Simulation summary

silver niobium selenide AgNbSe3 [Cmcm], (100)-oriented surface, 3.5 Å thick layer by HISS (remark: doubtful: this k-mesh is coarse for a metal) -> EA 4.95 eV
lithium lanthanum arsenide Li3LaAs2, (10-10)-cut slab, t ≈ 11 Å, outermost Li atoms replaced with Ag by PBEsol -> EA 4.63 eV
ordered InSe0.75S0.25, freestanding sheet by r2SCAN (remark: doubtful) -> EA 4.34 eV
magnesium lead tin selenide MgPbSnSe3 [P3m1], (11-20)-oriented surface, 4.1 Å thick layer by TASK -> EA 2.12 eV
K2NaBi [P63/mmc], (10-10) surface, 9.8 Å film by HSE06 -> EA 2.33 eV
wolframite-type GaNbO4, (001)-oriented surface, 12.4 Å thick layer by PBEsol -> EA 4.23 eV
perovskite YGaO3 [Pnma], (100) surface, 11.1 Å film by PBEsol -> EA 3.48 eV
calcium lead sulfide CaPb4S5 [Immm], (010)-oriented surface, 8.8 Å thick layer by HSE06 -> EA 2.96 eV
ordered Ga0.4Al0.6As0.4Sb0.6 [R3m], (11-20)-oriented surface, 6.3 Å thick layer by HSE06 -> EA 4.67 eV
yttrium lutetium oxide YLuO3 [R3c], (11-20)-oriented surface, 11.4 Å thick layer by HSEsol -> EA 1.92 eV
CsInBr2 [C2/c], (001) surface, 13.3 Å film by r2SCAN -> EA 1.78 eV
strontium hafnium sulfide Sr2HfS4 [Pbam], (100)-oriented surface, 7.3 Å thick layer by HSE12s+SOC -> EA 3.25 eV
ScSH [P-6m2], (11-20)-oriented surface, 8.7 Å thick layer by HSE03 -> EA 3.38 eV
Cu2SiSSe2 [Cmc2_1], (100)-oriented surface, 5.7 Å thick layer by MS-PBEl -> EA 3.42 eV
yttrium scandium indium nitride YScInN3 [Pmmn], (010)-oriented surface, 11.8 Å thick layer by LAK -> EA 2.29 eV
scrutinyite (PbO2), (010)-oriented surface, 11.9 Å thick layer by HSE06 -> EA 7.26 eV
scandium indium zinc selenide ScInZnSe3 [P2_1/m], (010)-oriented surface, 5.8 Å thick layer by TASK -> EA 2.93 eV
ZrS2Br2 [C2/m], freestanding sheet, 1 monolayer by HISS -> EA 4.25 eV
calcium zirconium oxide CaZrO3 [Cmcm], (010)-oriented surface, 15.5 Å thick layer by PBEsol -> EA 1.27 eV
rubidium nickel bromide RbNiBr3 [P6_3/mmc], (10-10)-oriented surface, 18.8 Å thick layer by optPBE-vdW (remark: not the ground state) -> EA 4.34 eV
BaCuBSe3 [C2/m], (001)-oriented surface, 7.1 Å thick layer by r²SCAN+D4+SOC -> EA 2.98 eV
Sn3Se2S4 [P-1], sheet, 2 layers by HSE06@PBE -> EA 4.99 eV
ordered CsCl0.75Br0.25 [I4/mmm], (100)-oriented surface, 10.5 Å thick layer by PBEsol -> EA 1.18 eV
yttrium silver sulfide YAgS2 [C2/m], (001)-oriented surface, 12.2 Å thick layer by LDA -> EA 4.63 eV